Within r2SCAN with spin–orbit coupling, AlS in P6_3/mmc is found to have a valence spin splitting of 0.00 meV, a valence spin splitting coefficient α of 0.00 eV Å, a conduction spin splitting of 0.00 meV and a conduction spin splitting coefficient α of 0.00 eV Å.
KNa2PO2S2 in C2 was studied in r²SCAN, where its electron mass (at 6° from the normal to the ab plane) equals 0.38 m_e, its electron mass (along b) equals 0.42 m_e and its electron mass (at 6° from a) equals 0.48 m_e.
Within r²SCAN, Ti2Co2PdAl5 in P4/mbm is found to have a shear modulus of 59.0 GPa, a Young's modulus of 156 GPa, a Poisson ratio of 0.33, a density of 5.31 g/cm³, a hydrostatic bulk modulus of 149 GPa and a universal anisotropy index of 3.8.
La3Sc2S7 in C2/m was studied in r²SCAN, where its daylight through a 10 nm film equals 86 %, its width of hyperbolic range equals 0.40 eV and its mean interband ε2 from 800 to 2500 nm equals 3.6.